Calculated properties

We ran AM05 on Sr4ZnTl (P4/mmm) (remark: without LO-TO splitting) and found that its highest optical phonon frequency at Γ is 119 cm⁻¹.